First-principles data

- hydroxylated (101) surface of α-cristobalite SiO2, 4.9 OH nm⁻², all single silanols, reaction O-SiHCl2* + H2O → O-SiHCl(OH)* + HCl (co-reactant's ligand exchange; following O-H* + SiHCl3 → O-SiHCl2* + HCl; the grafted Si is bonded to one O of the surface), lateral cell area of 1.63 nm²: rev-vdW-DF2//r2SCAN+rVV10 (remark: not checked against measurements) adsorption energy before reaction (negative if bound) -0.63 eV, reaction energy (from the separated reactants to the separated products) -0.36 eV, reaction energy (from the separated reactants to the adsorbed products, before desorption) -0.69 eV, desorption energy of the gaseous product 0.33 eV
- clean stepped Si(001)-2×1 with rebonded SB steps, reaction SiH4(g) → SiH3* + H* (dissociative adsorption) at the two atoms of the upper terrace's last dimer (bare Si and bare Si), lateral cell area of 4.73 nm²: r2SCAN+rVV10 (remark: not checked against measurements; the steps were kept buckled, though a level form with spins is lower in some methods) adsorption energy before reaction (negative if bound) -0.44 eV, reaction energy (from the separated reactants to the product) -2.14 eV